Computed values

At the DFT (PBEsol) level, Ga3PAsSb [P3m1, trigonal] shows a mean atomic volume of 23.7 Å³ per atom.

At the PET-MAD-S 1.6 (machine-learned potential) level, Ti3Ge [Pm-3m, cubic] shows a frequency of the lowest Γ-point optical mode (negative values denote imaginary frequencies) of 184.2 cm-1.

According to r2SCAN meta-GGA, Ga3AlP4 [R3m] (-2.4% uniaxial strain along [0001], other dimensions held) has a calculated Eg of 1.67 eV.

According to DFT-LDA, AsVO4 [I41/amd] has a directional harmonic mean hole mass ⟨1/mh*⟩⁻¹ of 0.558 mₑ.

According to HSE12s, PbSi3CGe3 [Amm2] (+0.75% biaxial strain in the (010) plane) has a mean atomic volume of 19.2 Å³ per atom.

At the r2SCAN meta-GGA level, W2NiAl3 [R-3m, rhombohedral] (-4.5% uniaxial strain along [0001]) (remark: without LO-TO splitting) shows a highest optical phonon frequency at Γ of 595 cm-1.

At the DD-r²SCANH level, In2Si2O7 [P21/c] shows a calculated Eg of 6.42 eV.

At the r2SCAN meta-GGA level, In2AlAs3 [C2221, orthorhombic] (remark: without LO-TO splitting) shows a highest optical phonon frequency at Γ of 349 cm-1.

According to DFT (PBEsol), NiSnF6 [R-3] (-3% uniaxial strain along [0001], other dimensions held) has a maximum spin magnetic moment on a single atom of 1.685 μ_B, a strain energy of 3.224 meV/atom and a longitudinal stress in uniaxial tension (+) or compression (−) of -2.648 GPa.

According to SOGGA11, CaPbSeO6 [P312, trigonal] (remark: doubtful: it includes the strain energy of another functional's geometry) has a formation energy from the elements of -1.00 eV per atom.

At the DFT (PBEsol) level, InGa5As6 [R3, rhombohedral] (remark: without LO-TO splitting) shows a highest optical phonon frequency at Γ of 264 cm-1.

According to r²SCAN+rVV10, CrAlS3 [Cmc21, orthorhombic] has a calculated Eg of 1.48 eV.